| formula | case | functional | remark | NQCC C_Q for Ga-71 [MHz] | quadrupole asymmetry parameter η |
|---|---|---|---|---|---|
| amorphous InGaZnO4 of low density (5.24 g/cm³) | Ga atom (bonded to 5 O; 3.09 Å from the defect) at an O vacancy holding one H (charge -1; as H on metal; the missing O was bonded to 2 In and 1 Zn; nearest metals In at 1.6 Å, In at 1.8 Å, Zn at 2.2 Å, Zn at 2.6 Å and In at 3.4 Å) | r²SCAN | such values missed their lab check; a learned potential made the glass; metals trap two of the electrons, and in HSE06 such forms are almost never as stable as charge +1 | 12.4 | 0.80 |